PBEsol run on NaBiS2 (sodium bismuth disulfide) [I41/amd] (remark: doubtful) finished: relative permittivity εr (electronic contribution, averaged over directions) = 17.38, long-wavelength refractive index n∞ averaged over polarisation directions = 4.169
HLE16 run on cubic perovskite strontium metasilicate, at p = 10 GPa finished: relative permittivity εr (electronic contribution, averaged over directions) = 3.540, long-wavelength refractive index n∞ averaged over polarisation directions = 1.881, birefringence (ne − no) = 0.000 [experiment: SrSiO3 (monoclinic) at ambient pressure: refractive index 1.599 (at 589 nm, smaller of two listed indices)]